DFT results

When ordered Hf0.5Ti0.5SiC2 (P3m1, no. 156) (-1.5% biaxial strain parallel to (0001)) is calculated with DFT-PBE, the energy relative to the unstrained cell is 7.051 meV/atom and the mean in-plane stress, positive in tension is -5.791 GPa.